[TASK] O-vacancy defect near the interface of an amorphous Al₂O₃ film on amorphous InGaZnO₄, 2.4 Å deep in the a-InGaZnO₄ layer measured from interface 1, bonded to 2 Ga and 1 Zn (remark: one site in one model; a metastable level in HSE06; the glass itself may hold the carrier; the same calculation in HSE06 missed its lab check): Fermi level above the amorphous InGaZnO₄ VBM at which charge states +1 and 0 have equal formation energy = 1.50 eV
[HISS] oxygen vacancy with incorporated nitrogen near the interface of amorphous SiO₂ on amorphous InGaZnO₄, model 2, 1.2 Å into the a-InGaZnO₄ from interface 1 (remark: one site in one model; one charge is only metastable; the glass itself may hold the carrier; the same calculation in HSE06 missed its lab check): Fermi level above the amorphous InGaZnO₄ VBM at which charge states 0 and -1 have equal formation energy = 3.58 eV
[HISS] extra H atom at an interstitial site near the amorphous HfO₂/amorphous InGaZnO₄ interface, within amorphous InGaZnO₄, 1.9 Å off interface 1, attached to 1 O in charge state q = +1, to 1 O in charge state q = -1 (remark: one site in one model; one charge is only metastable; the glass itself may hold the carrier; the H stays a proton, with its electrons on the stack's own atoms; a charge may be bound only by the small cell; its depth differs with its charge; the same calculation in HSE06 missed its lab check): Fermi level above the amorphous InGaZnO₄ VBM at which charge states +1 and 0 have equal formation energy = 4.51 eV